compound, symmetry, method, maximum refractive index over all polarization directions at a wavelength of 532 nm
GaAl2N3, Cmc2_1, "r2SCAN with the gap of HSE06, with independent particles", 2.14